DFT results

We ran r²SCAN (Freysoldt) on fourfold vacancy beside two Sc in HfO2 at Δμ(O) = −2 eV and found that its energy depth of the first captured electron is 1.45 eV and its effective U is 0.571 eV.
When fourfold vacancy beside Ge in Y2O3 at Δμ(O) = −3 eV is calculated with DFT-HSE06, the energy depth of the first captured electron is 2.45 eV and the E_opt of the first trapped electron is 4.55 eV.